CuAu-I ordered InGaAs2 in P-4m2, S on As's site next to Zn on Ga's site, In and Ga in alternate (001) planes (the real alloy is mostly random), charge 0, atom: As with 1 Ga at 2.46 Å, 1 Zn at 2.46 Å and 2 In at 2.60 Å, 2.5 Å from the defect by PBEsol ΔSCF on r2SCAN geometries (remark: such values missed their lab check; one k-point can split like atoms by about 0.3 eV) → core-level As 3d binding-energy shift (relative to the perfect crystal) -0.22 eV
Al2O3 on Ga-terminated GaAs(001), As atom (bonded to 3 Ga at 2.37 to 2.46 Å and 1 Mg at 2.50 Å; bonded to the added Mg; 2.2 Å into the GaAs from the interface) at a Ga dangling bond (backed by two As and one O) with Mg in place of the Ga (charge 0; at the interface) in a stack by r2SCAN ΔSCF on HSE06 geometries (remark: atoms' shifts narrowly missed their lab check; one small model of the interface; includes a wider rearrangement of the stack; atoms move off their sites; the defect has rebonded away from its first site) → core-level As 3d binding-energy shift (relative to the same atom without the defect) -0.30 eV
Al₂O₃/In₀.₅Ga₀.₅As(110) stack, As atom (bonded to 1 Si at 2.42 Å, 1 Ga at 2.48 Å and 1 In at 2.67 Å; bonded to the added Si; 0.5 Å into the In0.5Ga0.5As from the interface) at a Ga dangling bond (backed by three As) with Si in place of the Ga (charge +1; spin moment 1 μB; 1.0 Å into the In0.5Ga0.5As from the interface) in a stack by HSE06 ΔSCF (remark: atoms' shifts narrowly missed their lab check; one small model of the interface; the alloy is an ordered stand-in; the mean of any spin-split line) → core-level As 3d binding-energy shift (relative to the same atom without the defect) 0.63 eV
4H-silicon carbide, As_Si–Cl_C center, 4H polytype, charge +2, on the Si site with 4 C at 1.89 to 1.90 Å and the C site with 4 Si at 1.89 Å, atom: As with 3 C at 1.91 to 1.92 Å and 2 Si at 2.47 Å, part of the defect by HSE06 ΔSCF on r2SCAN geometries (remark: such values missed their lab check) → core-level As 3d binding-energy shift (relative to As on Si's site at charge +1) -1.40 eV
zinc-blende gallium arsenide in F4̄3m, Mg_Ga–O_As center, charge -2, atom: As with 3 Ga at 2.42 to 2.44 Å and 1 Mg at 2.69 Å, 2.7 Å from the defect by PBEsol ΔSCF on r2SCAN geometries (remark: such values missed their lab check; one k-point can split like atoms by about 0.3 eV) → core-level As 3d binding-energy shift (relative to the perfect crystal) -0.81 eV
zinc-blende aluminum arsenide in F4̄3m, Si_Al–V_Al center, charge -2, atom: As with 3 Al at 2.40 to 2.41 Å, 2.2 Å from the defect by PBEsol ΔSCF on r2SCAN geometries (remark: such values missed their lab check; one k-point can split like atoms by about 0.3 eV) → core-level As 3d binding-energy shift (relative to the perfect crystal) -1.37 eV